DFT results

MnFe5Al4 (space group P4/mmm, No. 123) was studied in r²SCAN (remark: doubtful), where its volume per atom equals 12.1 Å³/atom. Sc3CoSn3Ge2 (space group P-62m, No. 189) was studied in GGA-PBEsol, where its formation enthalpy equals -0.51 eV per atom. Within r²SCAN, Ba2PtPdSi4 (space group Amm2, No. 38) is found to have a volume per atom of 22.3 Å³/atom. MgCu2WN4 (space group I-42m, No. 121) (+3% uniaxial strain along [100]) was studied in TPSS, where its computed band gap equals 0.00 eV. Within HSE, Ba2GaNbO6 (space group P4/mmm, No. 123) (remark: doubtful) is found to have a conduction-band effective mass of 0.44 mₑ. Within GGA-PBEsol, La2BiTe (space group Cmme, No. 67) (+0.75% biaxial strain in the (001) plane) is found to have a volume per atom of 34.3 Å³/atom. UFeAs2 (space group P4/nmm, No. 129) was studied in MS-B86bl, where its D(E) averaged from about 0.2 eV below to about 0.2 eV above EF equals 1.264 states/eV per atom, its spin polarization near the Fermi level equals 36.13 % and its maximum local spin moment equals 0.701 μ_B. Nb3Si2 (space group P4/mbm, No. 127) (at 15 GPa) was studied in AM05 (remark: doubtful: the average over energy may be far from the value at the Fermi level itself, and can even change the other way), where its D(E) averaged from about 0.2 eV below to about 0.2 eV above EF equals 0.682 states/eV per atom. Within DD-RSH-CAM, CS2 (space group P4_2/mnm, No. 136) is found to have a computed band gap of 5.17 eV. Li2PbO3 (space group Cmc2_1, No. 36) (on the lattice of Li2GeO3) was studied in HSE06@PBE, where its computed band gap equals 2.37 eV. Within GGA-PBEsol, CrCo4Ga3 (space group P4/mmm, No. 123) is found to have an a-axis length of 2.841 Å, a c-axis lattice parameter of 11.29 Å, a density of 9.057 g cm⁻³ and an average nearest-neighbor distance of 2.446 Å. Within GGA-PBEsol, Ti2Co4IrPt (space group P4/mmm, No. 123) is found to have a volume per atom of 12.2 Å³/atom. Within MACE-MPA-0 (machine-learned potential), NpBi2 (space group Cmce) is found to have a formation enthalpy of 0.01 eV per atom. MgMn2B2 (space group I4/mmm, No. 139) was studied in r²SCAN (remark: doubtful: it relaxed to a cell whose proportions differ from the given one's by over 8%), where its C13 equals 95.09 GPa, its C33 equals 326.0 GPa, its C44 equals 89.37 GPa, its maximum local spin moment equals 2.272 μ_B and its polycrystalline Poisson's ratio ν (Hill average) equals 0.251. C18H12F4 (space group P-1, No. 2) was studied in TM, where its computed smallest valence-to-conduction band gap at the same k-point equals 1.546 eV. Mg2CuInS4 (space group I-42m, No. 121) was studied in MACE-MPA-0 (machine-learned potential), where its G_Hill equals 22.11 GPa, its Young's modulus (Voigt–Reuss–Hill average) equals 58.95 GPa, its C11 equals 76.32 GPa, its C12 equals 51.04 GPa, its C13 equals 50.05 GPa and its C33 equals 75.68 GPa. Ag3PO4 (space group I-42m, No. 121) was studied in r²SCAN, where its hole conductivity effective mass (directional harmonic mean) equals 1.463 mₑ. BaPtAl2 (space group Cmcm, No. 63) was studied in HSE, where its formation enthalpy equals -0.87 eV per atom. DyPtPb (space group F-43m, No. 216) (on the lattice of DyAuPb) was studied in HSE, where its D(E) averaged from about 0.2 eV below to about 0.2 eV above EF equals 1.979 states/eV per atom, its spin polarization near the Fermi level equals -72.48 % and its maximum local spin moment equals 5.119 μ_B. MnAu2Ag6 (space group P-1, No. 2) was studied in GGA-PBEsol, where its longitudinal sound velocity vl (polycrystalline) equals 3.801 km/s, its polycrystalline transverse sound velocity equals 1.715 km/s and its Debye temperature from elastic constants equals 226.3 K. Within r²SCAN, ordered Ta0.5Nb0.5N (space group Pm, No. 6) (Pm order with 33% unlike pairs) is found to have a formation enthalpy of -1.38 eV per atom. Nb2Pd3Ag (space group P4mm) was studied in GGA-PBEsol, where its softest optical mode frequency at q = 0 (negative if unstable) equals 77.06 cm⁻¹. Within HSE, HfTa3Nb2Ru6 (space group P4mm, No. 99) is found to have a computed band gap of 0.00 eV. CoPt12Ni3 (space group P4/mmm, No. 123) was studied in MACE-MPA-0 (machine-learned potential), where its volume per atom equals 14.6 Å³/atom. Within SevenNet-l3i5 (machine-learned potential), VZnCd2Sn3 (space group C2/m, No. 12) (remark: not the ground state; doubtful: it relaxed to a cell whose proportions differ from the given one's by over 8%) is found to have a formation enthalpy of 0.16 eV per atom. TiW2TaC4 (space group P2/m, No. 10) was studied in PET-OMat-S (machine-learned potential), where its volume per atom equals 10.6 Å³/atom. Within B3LYP, Zn3InAlSe6 (space group R3) is found to have an optical absorption threshold at 10 per micron of 3.811 eV, a reflectance at 589 nm of 19.15 %, an index of refraction at 589 nm of 2.556, an extinction coefficient at 589 nm of 0.000, an index of refraction at 193 nm of 2.574 and an extinction coefficient at 193 nm of 1.743. Within SevenNet-0 (machine-learned potential), Nd3Pt2In3 (space group P-62m, No. 189) is found to have a bulk modulus of 70 GPa. Within AFQMC, NaHS (space group P2_1/m, No. 11) is found to have a cohesive energy of 2.990 eV per atom. 6R-TaSe2 (space group R3m, No. 160) (+0.5% uniaxial strain along [11-20]) was studied in rev-vdW-DF2, where its D(E) averaged from about 0.2 eV below to about 0.2 eV above EF equals 0.628 states/eV per atom. Within r²SCAN, B2 NiTi (space group Pm-3m) (at 16 GPa) is found to have a reflectance at 589 nm of 25.23 %, an extinction coefficient at 589 nm of 1.264, an index of refraction at 193 nm of 0.749 and an extinction coefficient at 193 nm of 2.493. InSbSeTe2 (space group R3m, No. 160) was studied in HSE06+D3(BJ), where its computed band gap equals 0.55 eV.